Calculated properties

| crystal | case | theory | remark | E_vac − E_VBM [eV] |
|---|---|---|---|---|
| indium monoselenide | two-dimensional crystal, biaxial strain ε_∥ = -0.75% | PBEsol | - | 6.04 |
| ScGe2SbS5 | sheet, -1% biaxial strain in its plane | TPSS | doubtful | 6.42 |
| tungsten ditelluride | two-dimensional crystal, biaxial strain ε_∥ = +1% | PBEsol | - | 4.80 |
| In2SeS | sheet, +4% uniaxial strain in its plane, at right angles to a shortest lattice vector, other dimensions held | PBE0@PBE | - | 6.86 |